Computed values

Compound & Case & Method & Remark & Result \\
\hline
ZnMe2 adsorbed on hydroxylated monoclinic HfO2(-111), with 2.3 terminal OH and 2.3 bridging OH per nm² & molecularly adsorbed at 0.76 per nm² & r2SCAN+rVV10 & not checked against measurements & energy of adsorption, negative when adsorption is favorable -1.19 eV \\
SiMe4 adsorbed on hydroxylated anatase TiO2(001), with 4.7 terminal OH per nm² & molecularly adsorbed at 0.78 per nm² & RPBE-D3//r2SCAN+rVV10 & not checked against measurements; the real surface's reconstruction is left out & energy of adsorption, negative when adsorption is favorable -0.55 eV \\
tBuCOOH adsorbed on dried amorphous SiO2, with strained, exposed Si and 1.4 free OH per nm² & molecularly adsorbed at 0.69 per nm² & HSE06-D3//r2SCAN+rVV10 & the same calculation in r2SCAN+rVV10 missed its lab check; one small patch, and a learned potential made the glass; the surface is metastable, as it has a lower form; at best metastable, as a reacted form is lower in r2SCAN+rVV10 & energy of adsorption, negative when adsorption is favorable -1.71 eV \\
InMe3 adsorbed on Ge(100)-(2×1), with one OH and one H on each dimer, and every OH on the same side of the row & coverage 0.78 per nm², intact & r2SCAN+rVV10 & not checked against measurements; at best metastable, as a reacted form is lower in r2SCAN+rVV10 & energy of adsorption, negative when adsorption is favorable -1.08 eV \\
adsorbed SF6 on bare Ir(111) & molecularly adsorbed at 0.98 per nm² & rev-vdW-DF2 & the same calculation in r2SCAN+rVV10 missed its lab check; at best metastable, as a reacted form is lower in r2SCAN+rVV10 & energy of adsorption, negative when adsorption is favorable -0.20 eV \\
tBuOH adsorbed on β-Si3N4(0001) with 6.0 NH2 and 6.0 NH per nm² & coverage 0.67 per nm², intact & HSE06-D3//r2SCAN+rVV10 & not checked against measurements & energy of adsorption, negative when adsorption is favorable -0.58 eV \\
HCl adsorbed on α-Al2O3(1-102) fluorinated to 8.2 terminal (μ1) F and 8.2 bridging F per nm² & molecularly adsorbed at 0.82 per nm² & HSE06-D3//r2SCAN+rVV10 & not checked against measurements; the surface is metastable, as it has a lower form & energy of adsorption, negative when adsorption is favorable -0.22 eV \\
CH3CH(CH3)NCHCH3(ads) on CoSi2(111) with Si termination & - & rev-vdW-DF2 & this method missed its lab check & Ead (negative = bound) -1.26 eV; formation energy taking CH4(g), NH3(g) and H2(g) as reference states 3.26 eV \\
SiH4 adsorbate on the CoSi(100) slab with mixed Co–Si termination and a pre-existing Co adlayer of 20.5 atoms/nm² & surface cell area 1.17 nm² & RPBE//rev-vdW-DF2 & the same calculation in rev-vdW-DF2 missed its lab check on clean surfaces; it may split as it lands & Ead (negative = bound) -1.00 eV \\
Ru(EtCp)2 adsorbed on TiN(111), with a full layer of O in the places of the next N & coverage 0.68 per nm², intact & r2SCAN+rVV10 & not checked against measurements; an idealized termination; a bond of the surface opens & energy of adsorption, negative when adsorption is favorable -1.20 eV \\
CH3CH(CH3)NCHCHNC(CH2)CH3/NiSi(111) with mixed Ni/Si termination & - & r2SCAN+rVV10//rev-vdW-DF2 & the same calculation in rev-vdW-DF2 missed its lab check & Ead (negative = bound) -4.77 eV; formation energy taking CH4(g), NH3(g) and H2(g) as reference states 6.10 eV \\
Cu(acac)2 adsorbed on Al-terminated θ-CuAl2(001) precovered with 3.8 CH3 per nm² & 1.83 nm² cell, acac: acetylacetonate & rev-vdW-DF2 & this method missed its lab check on clean surfaces; the surface itself rearranges; it may split as it lands; the search may have missed a lower arrangement of the layer & Ead (negative = bound) -4.49 eV \\